Calculated properties

HgZn4S5 (I-4m2) by GGA-PBE => density ρ 4.827 g cm⁻³, mean nearest-neighbour distance 2.385 angstrom, unit-cell edge length a 3.910 angstrom, c-axis length 28.01 angstrom, mean Hg-site bond distance (CN = 4) 2.571 angstrom
rock-salt VO (Fm-3m) by DFT-LDA => density ρ 6.508 g cm⁻³, mean nearest-neighbour distance 2.044 angstrom, unit-cell edge length a 4.088 angstrom, mean O-site bond distance (CN = 6) 2.044 angstrom; vs measured: density = 5.758 g/cm³ (rock-salt, 287 K), a = 4.108 Å (cubic)
TlSe-type GaInTe<sub>2</sub> (I4/mcm) by rev-vdW-DF2 => density ρ 6.100 g cm⁻³, mean nearest-neighbour distance 2.863 angstrom, unit-cell edge length a 8.389 angstrom, c-axis length 6.803 angstrom, shortest interatomic distance involving Ga 2.684 angstrom
PdPtFe<sub>6</sub> (P4/mmm) by GGA-PBEsol => density ρ 10.68 g cm⁻³, mean nearest-neighbour distance 2.593 angstrom, unit-cell edge length a 3.676 angstrom, c-axis length 7.323 angstrom, mean Pd-site bond distance (CN = 8) 2.592 angstrom